Calculated properties

At the DFT-PBEsol level, orthorhombic Al2TlIn2Sb5 (Imm2) (under 6 GPa) shows a volume of 29 Å³/atom.
At the HSE12 level, NiAg2Sn2 (P-6m2) shows a volume of 19 Å³/atom.
At the rSCAN level, tetragonal MgZr2ScN (P4/mmm) ((001) in-plane biaxial strain of +0.8%) shows a volume of 18 Å³/atom.
At the vdW-DF level, orthorhombic AuSb (Cmcm) (remark: doubtful: it relaxed to a cell whose proportions differ from the given one's by over 8%) shows a volume of 27 Å³/atom.
At the PET-OMAD-S (machine-learned potential) level, trigonal Cd2MgTe3 (P3m1) shows a volume of 34 Å³/atom.
According to BLYP, ZrNb2N3 (P-6m2) has a volume of 12 Å³/atom.
At the PET-OMat-S (machine-learned potential) level, orthorhombic NiPdGe2 (Pmc2_1) shows a volume of 15 Å³/atom.
At the GFN1-xTB (tight binding) level, SnSi7 (Amm2) shows a volume of 23 Å³/atom.